Calculated properties

transition state of the gas-phase ligand exchange Rh(hfac)(CO)2 + SiH2I2 → RhI(CO)2 + SiH2IOC(CF3)(CHC(CF3)(O)), singlet path; hfac: hexafluoroacetylacetonate
functional: ωB97X-D3(BJ)
Rh···O separation in the bond undergoing cleavage: 2.11 Å
MBO of the breaking Rh–O bond: 0.20
Si···I separation in the bond undergoing cleavage: 2.72 Å
MBO of the breaking Si–I bond: 0.66
Rh-I distance (forming bond): 2.65 Å
MBO(Rh···I) for the bond being formed: 0.62

product complex of the gas-phase protolysis Rh(hfac)(CO)2 + H2O2 → Rh(OOH)(CO)2 + Hhfac, singlet; Hhfac: hexafluoroacetylacetone (enol), hfac: hexafluoroacetylacetonate
functional: ωB97X-D3(BJ)
scissile Rh–O bond distance: 3.29 Å
Mayer bond index of the Rh-O bond that the reaction cleaves: 0.02
scissile H–O bond distance: 1.68 Å
Mayer bond index of the H-O bond that the reaction cleaves: 0.13
separation of the rhodium and oxygen atoms between which the reaction forms a bond: 1.99 Å
MBO(Rh–O) for the bond formed during the reaction: 0.84

product complex of the gas-phase protolysis Rh(C2H4)2(acac) + N2H4 → Rh(NH2NH)(C2H4)2 + Hacac, singlet; Hacac: acetylacetone (enol), acac: acetylacetonate
functional: ωB97X-D3(BJ)
scissile Rh–O bond distance: 3.83 Å
Mayer bond index of the Rh-O bond that the reaction cleaves: 0.00
scissile H–N bond distance: 3.98 Å
Mayer bond index of the H-N bond that the reaction cleaves: 0.00
separation of the rhodium and nitrogen atoms between which the reaction forms a bond: 2.01 Å
MBO(Rh–N) for the bond formed during the reaction: 1.25